Calculated properties

Q: What does optB88-vdW//rev-vdW-DF2 give for the CHC adlayer on the Si-terminated Mo5Si3(110) surface (periodic surface cell of 1.01 square nanometres) (remark: not checked against measurements; the surface itself rearranges; at best metastable in rev-vdW-DF2; a forced packing, past saturation)?
A: The average formation energy per adsorbed species at 12.9 per square nanometre, relative to CH4 and H2 in the gas phase is 4.02 eV.

Q: What does rev-vdW-DF2 give for the CHC adlayer on the Mo/Si-terminated (110) surface of tetragonal MoSi2 (periodic surface cell of 1.25 square nanometres) (remark: not checked against measurements; at best metastable in rev-vdW-DF2; lies above a mixture of thinner and denser layers in rev-vdW-DF2)?
A: The average formation energy per adsorbed species at 7.2 per square nanometre, relative to CH4 and H2 in the gas phase is 3.63 eV.